DFT results

monoclinic MgCd4HgTe6 (Cm, no. 8), Cl_{Te} center (site 1 of 6), 1-in-18 replacement; MACE-MPA-0 (machine-learned potential); substitution energy -0.3 eV
monoclinic PdGeSe3 (C2/m, no. 12), Ga_{Ge} center, 1-in-6 replacement; PET-OMat-S (machine-learned potential) (remark: doubtful: it includes the strain energy of another functional's geometry); substitution energy -0.2 eV